Relaxed structures from a DFT study of SiH3Cl adsorbed on Ni/Si-terminated NiSi(111) precovered with 1.9 acac per nm²

They can include metastable forms and reference structures, such as a clean host or a free molecule. Learned potentials proposed many of the starting structures, and made any amorphous part.

A slab (C15ClH24Ni56O6Si65), relaxed in rev-vdW-DF2 with the first 68 atoms held:
167
Lattice="12.7812 0 0 -2.3901 12.0786 0 0 0 25" pbc="T T F"
Si 12.391 1.375 6
Si 5.402 4.395 6
Si 11.195 7.415 6
Si 4.207 10.434 6
Ni 7.761 0.351 6.214
Ni 0.773 3.371 6.214
Ni 6.566 6.391 6.214
Ni -0.422 9.41 6.214
Si 2.795 2.331 6.349
Si 8.588 5.351 6.349
Si 1.6 8.37 6.349
Si 7.393 11.39 6.349
Si 8.068 2.721 6.425
Si 1.08 5.741 6.425
Si 6.873 8.76 6.425
Si -0.115 11.78 6.425
Ni 10.09 1.681 6.56
Ni 3.102 4.701 6.56
Ni 8.895 7.721 6.56
Ni 1.907 10.74 6.56
Si 5.46 0.657 6.774
Si 11.253 3.677 6.774
Si 4.265 6.697 6.774
Si 10.058 9.716 6.774
Ni 4.741 2.824 7.511
Ni 10.534 5.844 7.511
Ni 3.546 8.863 7.511
Ni 9.339 11.883 7.511
Ni 1.213 1.257 7.78
Ni 7.007 4.277 7.78
Ni 0.018 7.296 7.78
Ni 5.811 10.316 7.78
Si 7.483 0.404 8.517
Si 0.494 3.424 8.517
Si 6.288 6.443 8.517
Si -0.701 9.463 8.517
Ni 8.646 2.4 8.731
Ni 1.658 5.42 8.731
Ni 7.451 8.439 8.731
Ni 0.463 11.459 8.731
Si 10.668 1.36 8.866
Si 3.16 1.75 8.942
Si 3.68 4.379 8.866
Si 8.953 4.77 8.942
Si 9.473 7.399 8.866
Si 1.965 7.789 8.942
Si 2.485 10.419 8.866
Si 7.758 10.809 8.942
Ni 5.182 0.71 9.077
Ni 10.975 3.73 9.077
Ni 3.987 6.749 9.077
Ni 9.78 9.769 9.077
Si 6.345 2.706 9.291
Si -0.643 5.725 9.291
Si 5.15 8.745 9.291
Si -1.838 11.765 9.291
Ni -0.167 1.853 10.028
Ni 5.627 4.873 10.028
Ni -1.362 7.892 10.028
Ni 4.432 10.912 10.028
Ni 9.087 0.286 10.296
Ni 2.099 3.305 10.296
Ni 7.892 6.325 10.296
Ni 0.903 9.345 10.296
Si 8.368 2.453 11.033
Si 1.38 5.472 11.033
Si 7.173 8.492 11.033
Si 0.185 11.512 11.033
Ni 9.54 4.478 11.249
Ni 8.341 10.483 11.212
Ni 3.73 1.457 11.277
Ni 2.539 7.493 11.255
Si 5.761 0.38 11.388
Si 11.043 0.757 11.43
Si 11.568 3.417 11.388
Si 4.041 3.825 11.38
Si 4.557 6.44 11.387
Si 9.845 6.819 11.43
Si 10.367 9.438 11.401
Si 2.868 9.827 11.442
Ni 6.06 2.724 11.527
Ni -0.917 5.753 11.567
Ni 4.896 8.777 11.559
Ni -2.109 11.768 11.554
Si 1.423 1.732 11.827
Si 7.258 4.717 11.811
Si 0.259 7.767 11.829
Si 6.059 10.786 11.843
Ni 7.733 0.866 12.554
Ni 6.458 6.928 12.593
Ni 0.649 3.965 12.695
Ni -0.523 9.98 12.681
Ni 9.951 2.337 12.764
Ni 2.976 5.374 12.806
Ni 8.727 8.358 12.791
Ni 1.778 11.395 12.815
Ni 4.545 3.386 13.534
Ni 11.641 0.422 13.631
Si 3.387 1.356 13.638
Si 9.255 4.388 13.639
Si 2.273 7.416 13.642
Ni 3.475 9.455 13.645
Si 8.089 10.444 13.576
Ni 10.337 6.457 13.656
Si 6.457 2.28 13.881
Si 4.921 5.688 13.922
Si 3.684 11.867 13.926
Si 11.824 2.754 13.951
Ni 6.929 4.546 14.009
Si 5.578 8.539 14.039
Si 10.629 8.777 13.957
Ni 1.116 1.748 14.089
Si -0.364 5.53 14.125
Ni -0.075 7.767 14.071
Si -1.456 11.581 14.092
Si 9.483 0.656 14.181
Si 2.418 3.712 14.213
Si 8.102 6.641 14.205
Si 1.271 9.695 14.207
Ni 5.72 10.847 14.172
H 5.983 10.469 15.633
O -1.43 10.903 15.645
O -0.303 4.842 15.68
O 7.468 7.149 15.685
C 10.848 9.556 15.74
C 12.025 3.476 15.758
C 5.116 6.326 15.77
C 6.095 7.566 15.757
O 2.314 3.845 15.911
O 1.133 9.846 15.895
H 7.601 1.467 15.968
O 6.604 4.502 16.053
Si 8.017 0.02 16.214
C 0.325 2.49 16.162
H 4.162 6.662 16.202
C -0.884 8.545 16.16
C 1.687 2.674 16.304
H 10.022 4.054 16.333
C 0.478 8.706 16.309
H 8.886 10.235 16.313
C 5.69 5.197 16.542
H -0.065 1.565 16.597
H 3.541 1.61 16.579
H -1.3 7.636 16.606
H 2.289 7.604 16.599
C 10.831 3.398 16.693
C 9.662 9.549 16.688
H 10.442 2.37 16.758
H 9.222 8.545 16.777
C 5.947 8.368 17.039
C 2.566 1.738 17.077
C 1.329 7.772 17.111
H 4.932 8.78 17.137
H 6.665 9.2 17.058
H 2.097 0.754 17.207
H 6.745 12.032 17.209
H 0.832 6.807 17.28
Cl 3.929 11.496 17.369
H 11.121 3.731 17.704
H 9.979 9.9 17.685
H 4.08 4.577 17.754
C 5.141 4.853 17.89
H 6.163 7.734 17.915
H 2.766 2.177 18.07
H 1.559 8.25 18.079
H 5.69 4.014 18.333
H 5.159 5.727 18.559

A slab (C15ClH24Ni56O6Si65), relaxed in rev-vdW-DF2 with the first 68 atoms held:
167
Lattice="12.7812 0 0 -2.3901 12.0786 0 0 0 25" pbc="T T F"
Si 12.391 1.375 6
Si 5.402 4.395 6
Si 11.195 7.415 6
Si 4.207 10.434 6
Ni 7.761 0.351 6.214
Ni 0.773 3.371 6.214
Ni 6.566 6.391 6.214
Ni -0.422 9.41 6.214
Si 2.795 2.331 6.349
Si 8.588 5.351 6.349
Si 1.6 8.37 6.349
Si 7.393 11.39 6.349
Si 8.068 2.721 6.425
Si 1.08 5.741 6.425
Si 6.873 8.76 6.425
Si -0.115 11.78 6.425
Ni 10.09 1.681 6.56
Ni 3.102 4.701 6.56
Ni 8.895 7.721 6.56
Ni 1.907 10.74 6.56
Si 5.46 0.657 6.774
Si 11.253 3.677 6.774
Si 4.265 6.697 6.774
Si 10.058 9.716 6.774
Ni 4.741 2.824 7.511
Ni 10.534 5.844 7.511
Ni 3.546 8.863 7.511
Ni 9.339 11.883 7.511
Ni 1.213 1.257 7.78
Ni 7.007 4.277 7.78
Ni 0.018 7.296 7.78
Ni 5.811 10.316 7.78
Si 7.483 0.404 8.517
Si 0.494 3.424 8.517
Si 6.288 6.443 8.517
Si -0.701 9.463 8.517
Ni 8.646 2.4 8.731
Ni 1.658 5.42 8.731
Ni 7.451 8.439 8.731
Ni 0.463 11.459 8.731
Si 10.668 1.36 8.866
Si 3.16 1.75 8.942
Si 3.68 4.379 8.866
Si 8.953 4.77 8.942
Si 9.473 7.399 8.866
Si 1.965 7.789 8.942
Si 2.485 10.419 8.866
Si 7.758 10.809 8.942
Ni 5.182 0.71 9.077
Ni 10.975 3.73 9.077
Ni 3.987 6.749 9.077
Ni 9.78 9.769 9.077
Si 6.345 2.706 9.291
Si -0.643 5.725 9.291
Si 5.15 8.745 9.291
Si -1.838 11.765 9.291
Ni -0.167 1.853 10.028
Ni 5.627 4.873 10.028
Ni -1.362 7.892 10.028
Ni 4.432 10.912 10.028
Ni 9.087 0.286 10.296
Ni 2.099 3.305 10.296
Ni 7.892 6.325 10.296
Ni 0.903 9.345 10.296
Si 8.368 2.453 11.033
Si 1.38 5.472 11.033
Si 7.173 8.492 11.033
Si 0.185 11.512 11.033
Ni 3.747 1.423 11.221
Ni 8.325 10.507 11.246
Ni 9.521 4.471 11.275
Ni 2.549 7.495 11.26
Si 5.766 0.373 11.404
Si 11.544 3.379 11.411
Si 4.047 3.774 11.445
Si 4.557 6.417 11.405
Si 9.833 6.844 11.377
Si 10.346 9.461 11.383
Si 2.86 9.829 11.426
Si 11.049 0.767 11.475
Ni -0.935 5.736 11.525
Ni 6.072 2.709 11.553
Ni 4.876 8.761 11.567
Ni -2.095 11.799 11.571
Si 1.458 1.725 11.764
Si 7.217 4.748 11.826
Si 0.27 7.727 11.817
Si 6.048 10.785 11.832
Ni 0.717 3.891 12.52
Ni -0.521 9.925 12.573
Ni 7.654 0.92 12.681
Ni 6.432 6.974 12.689
Ni 9.97 2.352 12.831
Ni 2.943 5.309 12.814
Ni 8.766 8.399 12.804
Ni 1.738 11.354 12.786
Ni 10.324 6.412 13.531
Si 3.431 1.326 13.614
Si 9.17 4.376 13.637
Si 8.065 10.449 13.632
Ni 11.672 0.412 13.684
Ni 4.607 3.413 13.651
Si 2.248 7.381 13.654
Ni 3.346 9.455 13.65
Ni 1.1 1.717 13.948
Si -0.563 5.279 13.858
Si 10.715 8.714 13.92
Si 11.907 2.803 14.04
Si 4.824 5.755 13.958
Ni -0.08 7.545 14.021
Si -1.344 11.567 14.011
Si 3.634 11.784 13.954
Si 6.693 2.51 14.089
Ni 6.895 4.756 14.085
Si 5.438 8.55 14.115
Ni 5.718 10.789 14.074
Si 9.459 0.646 14.209
Si 2.398 3.538 14.188
Si 8.201 6.728 14.201
Si 1.113 9.637 14.205
O 6.749 1.833 15.642
C 6.245 0.486 15.738
O 5.508 7.858 15.669
O 0.484 10.162 15.684
C -0.881 10.611 15.72
C 5.051 6.495 15.756
C 10.904 9.389 15.763
O 9.317 0.774 15.902
O 8.116 6.855 15.903
H 1.072 5.087 15.999
O -0.454 7.521 16.11
C 4.905 11.55 16.146
C 6.129 5.501 16.151
H 9.951 9.753 16.174
H 4.291 1.172 16.331
C 7.49 5.685 16.296
C 6.269 11.705 16.294
H 3.056 7.068 16.357
H 5.736 4.58 16.593
H 9.337 4.616 16.558
C -1.343 8.271 16.572
H 4.489 10.639 16.585
H 8.078 10.599 16.591
C 5.066 0.478 16.694
C 3.876 6.426 16.714
H 2 0.326 16.823
H 3.506 5.393 16.805
H 2.231 11.555 16.781
C -1.038 11.522 16.929
H -2.076 11.881 17.01
C 8.368 4.749 17.067
C 7.111 10.76 17.094
H 7.896 3.767 17.205
H 6.614 9.792 17.242
H 11.818 4.798 17.373
Si 0.515 4.953 17.376
H 5.392 0.821 17.691
H 4.183 6.779 17.714
H 9.811 7.72 17.794
C 10.866 8.017 17.931
H -0.76 10.998 17.859
H 8.58 5.193 18.055
H 7.327 11.222 18.073
Cl 1.321 3.199 18.167
H 0.953 6.061 18.266
H -1.374 7.223 18.457
H 10.863 8.941 18.529

A slab (C15ClH24Ni56O6Si65), relaxed in rev-vdW-DF2 with the first 68 atoms held:
167
Lattice="12.7812 0 0 -2.3901 12.0786 0 0 0 25" pbc="T T F"
Si 12.391 1.375 6
Si 5.402 4.395 6
Si 11.195 7.415 6
Si 4.207 10.434 6
Ni 7.761 0.351 6.214
Ni 0.773 3.371 6.214
Ni 6.566 6.391 6.214
Ni -0.422 9.41 6.214
Si 2.795 2.331 6.349
Si 8.588 5.351 6.349
Si 1.6 8.37 6.349
Si 7.393 11.39 6.349
Si 8.068 2.721 6.425
Si 1.08 5.741 6.425
Si 6.873 8.76 6.425
Si -0.115 11.78 6.425
Ni 10.09 1.681 6.56
Ni 3.102 4.701 6.56
Ni 8.895 7.721 6.56
Ni 1.907 10.74 6.56
Si 5.46 0.657 6.774
Si 11.253 3.677 6.774
Si 4.265 6.697 6.774
Si 10.058 9.716 6.774
Ni 4.741 2.824 7.511
Ni 10.534 5.844 7.511
Ni 3.546 8.863 7.511
Ni 9.339 11.883 7.511
Ni 1.213 1.257 7.78
Ni 7.007 4.277 7.78
Ni 0.018 7.296 7.78
Ni 5.811 10.316 7.78
Si 7.483 0.404 8.517
Si 0.494 3.424 8.517
Si 6.288 6.443 8.517
Si -0.701 9.463 8.517
Ni 8.646 2.4 8.731
Ni 1.658 5.42 8.731
Ni 7.451 8.439 8.731
Ni 0.463 11.459 8.731
Si 10.668 1.36 8.866
Si 3.16 1.75 8.942
Si 3.68 4.379 8.866
Si 8.953 4.77 8.942
Si 9.473 7.399 8.866
Si 1.965 7.789 8.942
Si 2.485 10.419 8.866
Si 7.758 10.809 8.942
Ni 5.182 0.71 9.077
Ni 10.975 3.73 9.077
Ni 3.987 6.749 9.077
Ni 9.78 9.769 9.077
Si 6.345 2.706 9.291
Si -0.643 5.725 9.291
Si 5.15 8.745 9.291
Si -1.838 11.765 9.291
Ni -0.167 1.853 10.028
Ni 5.627 4.873 10.028
Ni -1.362 7.892 10.028
Ni 4.432 10.912 10.028
Ni 9.087 0.286 10.296
Ni 2.099 3.305 10.296
Ni 7.892 6.325 10.296
Ni 0.903 9.345 10.296
Si 8.368 2.453 11.033
Si 1.38 5.472 11.033
Si 7.173 8.492 11.033
Si 0.185 11.512 11.033
Ni 3.748 1.423 11.219
Ni 8.325 10.507 11.247
Ni 9.519 4.471 11.276
Ni 2.548 7.494 11.257
Si 5.768 0.374 11.403
Si 11.543 3.379 11.412
Si 4.047 3.774 11.444
Si 4.557 6.417 11.404
Si 9.832 6.844 11.381
Si 10.345 9.46 11.386
Si 2.86 9.828 11.424
Si 11.048 0.768 11.474
Ni -0.936 5.735 11.526
Ni 6.073 2.71 11.553
Ni 4.875 8.761 11.567
Ni -2.097 11.799 11.57
Si 1.459 1.723 11.761
Si 7.217 4.75 11.827
Si 0.27 7.728 11.819
Si 6.049 10.786 11.832
Ni 0.716 3.89 12.517
Ni -0.523 9.926 12.574
Ni 7.655 0.922 12.681
Ni 6.431 6.976 12.69
Ni 9.971 2.355 12.834
Ni 2.941 5.309 12.812
Ni 8.766 8.399 12.809
Ni 1.74 11.356 12.782
Ni 10.326 6.412 13.536
Si 3.433 1.326 13.61
Ni 4.607 3.414 13.65
Si 9.168 4.377 13.641
Si 2.249 7.385 13.65
Ni 3.344 9.459 13.649
Si 8.066 10.45 13.633
Ni 11.671 0.413 13.682
Ni 1.101 1.716 13.943
Si -0.551 5.286 13.859
Si 10.715 8.716 13.929
Si 11.909 2.805 14.041
Si 4.819 5.759 13.956
Ni -0.074 7.553 14.026
Si -1.352 11.568 14.007
Si 3.634 11.787 13.953
Si 6.694 2.513 14.089
Ni 6.888 4.758 14.084
Si 5.436 8.554 14.113
Ni 5.718 10.792 14.075
Si 9.459 0.649 14.21
Si 2.398 3.536 14.183
Si 8.199 6.726 14.207
Si 1.112 9.647 14.207
O 6.75 1.833 15.642
C 6.247 0.486 15.738
O 5.493 7.865 15.668
O 0.485 10.188 15.681
C -0.885 10.624 15.718
C 5.028 6.504 15.753
C 10.913 9.391 15.769
O 9.32 0.775 15.904
O 8.1 6.85 15.908
H 1.018 4.908 16.131
O -0.409 7.548 16.085
C 4.907 11.55 16.145
C 6.101 5.51 16.155
H 9.961 9.739 16.195
H 4.293 1.168 16.329
C 7.463 5.685 16.298
H 3.03 7.094 16.342
C 6.271 11.705 16.295
H 5.704 4.59 16.595
H 9.292 4.588 16.562
C -1.295 8.284 16.57
H 4.491 10.639 16.584
H 8.079 10.597 16.592
C 5.07 0.478 16.696
C 3.842 6.44 16.699
H 1.984 0.347 16.812
H 3.451 5.413 16.776
H 2.237 11.555 16.786
C -1.047 11.538 16.924
H -2.089 11.884 17.006
C 8.329 4.742 17.074
H 11.539 4.84 17.14
C 7.113 10.76 17.095
H 7.842 3.77 17.224
H 6.614 9.793 17.243
Si 0.177 4.422 17.264
H 0.293 2.946 17.413
H 5.397 0.824 17.691
H 4.14 6.777 17.706
H 9.929 7.667 17.849
C 10.972 8.021 17.95
H -0.761 11.02 17.856
H 8.555 5.194 18.057
H 7.328 11.222 18.074
H -1.207 7.263 18.463
H 10.936 8.95 18.538
Cl 0.933 5.286 19.008

A slab (C15ClH24Ni56O6Si65), relaxed in rev-vdW-DF2 with the first 68 atoms held:
167
Lattice="12.7812 0 0 -2.3901 12.0786 0 0 0 25" pbc="T T F"
Si 12.391 1.375 6
Si 5.402 4.395 6
Si 11.195 7.415 6
Si 4.207 10.434 6
Ni 7.761 0.351 6.214
Ni 0.773 3.371 6.214
Ni 6.566 6.391 6.214
Ni -0.422 9.41 6.214
Si 2.795 2.331 6.349
Si 8.588 5.351 6.349
Si 1.6 8.37 6.349
Si 7.393 11.39 6.349
Si 8.068 2.721 6.425
Si 1.08 5.741 6.425
Si 6.873 8.76 6.425
Si -0.115 11.78 6.425
Ni 10.09 1.681 6.56
Ni 3.102 4.701 6.56
Ni 8.895 7.721 6.56
Ni 1.907 10.74 6.56
Si 5.46 0.657 6.774
Si 11.253 3.677 6.774
Si 4.265 6.697 6.774
Si 10.058 9.716 6.774
Ni 4.741 2.824 7.511
Ni 10.534 5.844 7.511
Ni 3.546 8.863 7.511
Ni 9.339 11.883 7.511
Ni 1.213 1.257 7.78
Ni 7.007 4.277 7.78
Ni 0.018 7.296 7.78
Ni 5.811 10.316 7.78
Si 7.483 0.404 8.517
Si 0.494 3.424 8.517
Si 6.288 6.443 8.517
Si -0.701 9.463 8.517
Ni 8.646 2.4 8.731
Ni 1.658 5.42 8.731
Ni 7.451 8.439 8.731
Ni 0.463 11.459 8.731
Si 10.668 1.36 8.866
Si 3.16 1.75 8.942
Si 3.68 4.379 8.866
Si 8.953 4.77 8.942
Si 9.473 7.399 8.866
Si 1.965 7.789 8.942
Si 2.485 10.419 8.866
Si 7.758 10.809 8.942
Ni 5.182 0.71 9.077
Ni 10.975 3.73 9.077
Ni 3.987 6.749 9.077
Ni 9.78 9.769 9.077
Si 6.345 2.706 9.291
Si -0.643 5.725 9.291
Si 5.15 8.745 9.291
Si -1.838 11.765 9.291
Ni -0.167 1.853 10.028
Ni 5.627 4.873 10.028
Ni -1.362 7.892 10.028
Ni 4.432 10.912 10.028
Ni 9.087 0.286 10.296
Ni 2.099 3.305 10.296
Ni 7.892 6.325 10.296
Ni 0.903 9.345 10.296
Si 8.368 2.453 11.033
Si 1.38 5.472 11.033
Si 7.173 8.492 11.033
Si 0.185 11.512 11.033
Ni 3.749 1.421 11.216
Ni 8.324 10.507 11.247
Ni 9.518 4.473 11.281
Ni 2.55 7.493 11.252
Si 5.769 0.375 11.403
Si 11.541 3.384 11.403
Si 4.046 3.771 11.447
Si 4.557 6.416 11.403
Si 9.834 6.844 11.383
Si 10.346 9.461 11.384
Si 2.86 9.829 11.424
Si 11.048 0.767 11.475
Ni -0.932 5.736 11.533
Ni 6.073 2.711 11.553
Ni 4.875 8.762 11.566
Ni -2.096 11.8 11.571
Si 1.461 1.724 11.763
Si 7.215 4.751 11.828
Si 0.273 7.728 11.813
Si 6.048 10.786 11.834
Ni 0.718 3.886 12.509
Ni -0.524 9.928 12.574
Ni 7.654 0.923 12.685
Ni 6.428 6.978 12.693
Ni 9.97 2.353 12.833
Ni 2.939 5.304 12.812
Ni 8.766 8.399 12.806
Ni 1.74 11.36 12.783
Ni 10.324 6.407 13.538
Si 3.432 1.333 13.608
Si 9.163 4.375 13.646
Si 2.254 7.387 13.642
Ni 3.344 9.463 13.648
Si 8.068 10.45 13.634
Ni 11.67 0.413 13.686
Ni 4.602 3.416 13.655
Ni 1.104 1.712 13.947
Si -0.552 5.277 13.879
Si 10.716 8.709 13.926
Si 11.918 2.805 14.008
Si 4.816 5.758 13.954
Ni -0.069 7.55 14.015
Si -1.356 11.563 14.017
Si 3.633 11.79 13.954
Si 6.687 2.514 14.094
Ni 6.886 4.76 14.086
Si 5.428 8.552 14.116
Ni 5.718 10.792 14.077
Si 9.458 0.647 14.212
Si 2.388 3.542 14.209
Si 8.195 6.731 14.204
Si 1.111 9.645 14.202
O 6.751 1.834 15.647
C 6.246 0.487 15.741
O 5.467 7.866 15.673
O 0.488 10.179 15.68
C -0.884 10.606 15.722
C 5.012 6.502 15.753
C 10.917 9.37 15.771
O 9.319 0.77 15.91
O 8.08 6.878 15.902
O -0.384 7.541 16.058
C 4.903 11.55 16.148
C 6.092 5.521 16.165
H 9.966 9.71 16.205
H 4.29 1.17 16.329
C 7.452 5.713 16.304
H 3.01 7.087 16.327
C 6.268 11.699 16.295
H 10.992 2.933 16.64
H 5.706 4.598 16.608
H 9.303 4.668 16.573
C -1.28 8.255 16.553
H 4.485 10.637 16.583
H 8.077 10.591 16.59
C 5.065 0.478 16.695
H 3.418 5.399 16.742
C 3.815 6.425 16.686
H 1.968 0.327 16.829
H 2.231 11.555 16.782
C -1.049 11.508 16.936
H -2.096 11.835 17.025
C 8.334 4.787 17.083
C 7.109 10.75 17.091
H 7.873 3.799 17.219
H 6.612 9.782 17.233
Cl 0.45 4.513 17.605
H 5.39 0.821 17.693
H 4.103 6.75 17.7
H 9.93 7.668 17.836
Si 11.782 3.058 17.891
C 10.993 7.953 17.928
H -0.753 10.985 17.861
H 8.537 5.235 18.072
H 7.322 11.206 18.075
H -0.326 1.777 18.232
H -1.219 7.134 18.383
H 11.028 8.851 18.564
H 10.922 3.503 19.023

A slab (C15ClH24Ni56O6Si65), relaxed in rev-vdW-DF2 with the first 68 atoms held:
167
Lattice="12.7812 0 0 -2.3901 12.0786 0 0 0 30" pbc="T T F"
Si 12.391 1.375 6
Si 5.402 4.395 6
Si 11.195 7.415 6
Si 4.207 10.434 6
Ni 7.761 0.351 6.214
Ni 0.773 3.371 6.214
Ni 6.566 6.391 6.214
Ni -0.422 9.41 6.214
Si 2.795 2.331 6.349
Si 8.588 5.351 6.349
Si 1.6 8.37 6.349
Si 7.393 11.39 6.349
Si 8.068 2.721 6.425
Si 1.08 5.741 6.425
Si 6.873 8.76 6.425
Si -0.115 11.78 6.425
Ni 10.09 1.681 6.56
Ni 3.102 4.701 6.56
Ni 8.895 7.721 6.56
Ni 1.907 10.74 6.56
Si 5.46 0.657 6.774
Si 11.253 3.677 6.774
Si 4.265 6.697 6.774
Si 10.058 9.716 6.774
Ni 4.741 2.824 7.511
Ni 10.534 5.844 7.511
Ni 3.546 8.863 7.511
Ni 9.339 11.883 7.511
Ni 1.213 1.257 7.78
Ni 7.007 4.277 7.78
Ni 0.018 7.296 7.78
Ni 5.811 10.316 7.78
Si 7.483 0.404 8.517
Si 0.494 3.424 8.517
Si 6.288 6.443 8.517
Si -0.701 9.463 8.517
Ni 8.646 2.4 8.731
Ni 1.658 5.42 8.731
Ni 7.451 8.439 8.731
Ni 0.463 11.459 8.731
Si 10.668 1.36 8.866
Si 3.16 1.75 8.942
Si 3.68 4.379 8.866
Si 8.953 4.77 8.942
Si 9.473 7.399 8.866
Si 1.965 7.789 8.942
Si 2.485 10.419 8.866
Si 7.758 10.809 8.942
Ni 5.182 0.71 9.077
Ni 10.975 3.73 9.077
Ni 3.987 6.749 9.077
Ni 9.78 9.769 9.077
Si 6.345 2.706 9.291
Si -0.643 5.725 9.291
Si 5.15 8.745 9.291
Si -1.838 11.765 9.291
Ni -0.167 1.853 10.028
Ni 5.627 4.873 10.028
Ni -1.362 7.892 10.028
Ni 4.432 10.912 10.028
Ni 9.087 0.286 10.296
Ni 2.099 3.305 10.296
Ni 7.892 6.325 10.296
Ni 0.903 9.345 10.296
Si 8.368 2.453 11.033
Si 1.38 5.472 11.033
Si 7.173 8.492 11.033
Si 0.185 11.512 11.033
Ni 3.748 1.423 11.218
Ni 8.326 10.508 11.246
Ni 9.519 4.473 11.278
Ni 2.551 7.495 11.251
Si 5.769 0.374 11.403
Si 11.541 3.38 11.406
Si 4.045 3.774 11.446
Si 4.558 6.417 11.403
Si 9.834 6.846 11.383
Si 10.348 9.459 11.383
Si 2.86 9.83 11.423
Si 11.046 0.768 11.477
Ni -0.932 5.734 11.529
Ni 6.071 2.709 11.556
Ni 4.876 8.76 11.566
Ni -2.1 11.795 11.568
Si 1.461 1.72 11.763
Si 7.217 4.75 11.825
Si 0.277 7.724 11.821
Si 6.052 10.782 11.834
Ni 0.719 3.88 12.502
Ni -0.516 9.926 12.575
Ni 7.657 0.916 12.682
Ni 6.428 6.974 12.695
Ni 9.972 2.354 12.838
Ni 2.94 5.308 12.811
Ni 8.772 8.404 12.812
Ni 1.743 11.361 12.786
Ni 10.332 6.413 13.538
Si 3.427 1.334 13.608
Si 9.168 4.378 13.639
Si 2.274 7.393 13.644
Si 8.069 10.452 13.634
Ni 11.681 0.422 13.692
Ni 4.603 3.414 13.657
Ni 3.351 9.47 13.652
Si -0.547 5.272 13.88
Si 10.731 8.71 13.925
Ni 1.107 1.719 13.955
Si 11.919 2.813 14.042
Si 4.818 5.756 13.953
Ni -0.055 7.541 14.026
Si -1.338 11.57 14.011
Si 3.64 11.79 13.952
Si 6.699 2.512 14.087
Ni 6.89 4.756 14.085
Si 5.428 8.544 14.122
Ni 5.721 10.785 14.077
Si 9.466 0.644 14.213
Si 2.386 3.551 14.208
Si 8.204 6.727 14.204
Si 1.118 9.645 14.209
O 6.753 1.836 15.641
C 6.249 0.489 15.737
O 5.483 7.853 15.677
O 0.494 10.18 15.686
C -0.877 10.615 15.723
C 5.028 6.488 15.756
C 10.922 9.382 15.767
O 9.319 0.774 15.907
O 8.099 6.853 15.905
O -0.394 7.542 16.084
C 4.906 11.551 16.147
C 6.107 5.498 16.153
H 9.969 9.73 16.19
H 4.296 1.177 16.331
C 7.47 5.679 16.288
C 6.27 11.704 16.295
H 3.037 7.082 16.354
H 5.718 4.574 16.594
H 9.328 4.627 16.556
C -1.291 8.266 16.561
H 4.487 10.641 16.588
H 8.087 10.612 16.599
C 5.072 0.485 16.694
C 3.84 6.412 16.7
H 1.995 0.326 16.839
H 3.438 5.388 16.755
H 2.236 11.563 16.786
C -1.039 11.519 16.936
H -2.08 11.869 17.017
C 8.35 4.737 17.054
C 7.113 10.755 17.092
H 7.888 3.747 17.163
H 6.624 9.78 17.219
H 5.4 0.834 17.689
H 4.143 6.728 17.714
H 9.908 7.615 17.79
C 10.947 7.969 17.924
H -0.76 10.989 17.863
H 8.54 5.164 18.055
H 7.311 11.204 18.082
H -1.241 7.194 18.423
H 10.897 8.88 18.539
Cl 2.903 2.214 19.579
H 1.296 11.587 20.277
Si 3.375 0.777 20.989
H 4.554 1.243 21.763
H 2.205 0.593 21.886
